Computed values

Formula, Space group, System, measured, Theory, Remark, Result
cubic PbMoTi2 (111), "Fm-3m, no. 225", -, -, r²SCAN, -, γ_surf 1.5 J/m^2
cubic In3P2O8, "I-43d, no. 220", -, -, HSE, -, calculated E_gap 4.6 eV
rhombohedral AlCdSbTe, "R3m, no. 160", -, -, r2SCAN+rVV10, -, cell volume per atom 32 Å3/atom
trigonal CoLa8BaSi6O26, "P3, no. 143", B at an interstitial site (B_i), -, r2SCAN+U, -, relaxation volume Ω_rel of an interstitial boron atom 36.4 Å3; change in total magnetic moment of the cell on adding one B atom -1 μB
xenotime-type ScAsO4, -, -, -, r²SCAN, -, single-particle level of the hole polaron measured from the VBM 2.04 eV; stabilisation energy of the self-trapped hole relative to the delocalised hole 0.542 eV
rhombohedral NiBa3O4, "R-3c, no. 167", -, -, r²SCAN, -, heat of formation -2.4 eV atom⁻¹
orthorhombic Sn2Hg3Sr3, "Cmcm, no. 63", -, -, r²SCAN, -, shear modulus 24 GPa; modulus of elasticity 60 GPa
hexagonal Al2WV3C2, "P6_3/mmc, no. 194", -, -, r²SCAN, -, shear modulus 140 GPa; modulus of elasticity 340 GPa
PrPdIn5, P4/mmm, (112) surface, -, r²SCAN, "on (112), next to In and Pr", dissociative chemisorption energy of H2S with fragments on neighbouring sites at the r²SCAN level -0.89 eV
rhombohedral Rh3Sm2Ge, "R-3m, no. 166", -, -, r²SCAN, 4f moments left out, total magnetic moment per atom 0.0 μB per atom
orthorhombic SnNiSc (101), "Pnma, no. 62", NSP calculation, -, r²SCAN, -, γ_surf 1.2 J/m^2
CsMgScTe3, Cmcm, -, -, r2SCAN+rVV10, -, heat of formation -1.3 eV atom⁻¹
Co2Ir, Cm, -, -, r²SCAN, -, max. atomic moment 2.08 μB; μ_0M_s 1.39 T; magnitude of the spin polarisation of the Fermi-level density of states 46 %; energy advantage of parallel spin alignment over the best alternative arrangement 69 meV per magnetic atom
tetragonal Ta2Ge (001), "I4/mmm, no. 139", -, -, r²SCAN, -, work function φ 4.9 eV
high-temperature hexagonal Al2BaO4, -, -, Al2BaO4 (P63): density 3.99 g/cm³, r2SCAN+rVV10, -, crystallographic density D_x 4.11 g cm⁻³; energy above the convex hull of competing phases -13 meV/atom; cohesive energy 6.38 eV atom⁻¹
monoclinic TiAl2Ga2O8, "C2/m, no. 12", -, -, r²SCAN, -, heat of formation -2.8 eV atom⁻¹